Calculated properties

Task: estimate the r2SCAN result for ordered GeS$_{0.5}$Se$_{1.5}$ (C2, No. 5) (+0.8% uniaxial deformation along [001]) (remark: without LO-TO splitting).
Answer: highest zone-center phonon frequency 364 cm-1

Task: estimate the rev-vdW-DF2 result for zinc-blende HfC (F-43m) (+1.2% uniaxial strain along [111]).
Answer: lowest optical phonon at the zone centre (negative if imaginary) 548.2 cm⁻¹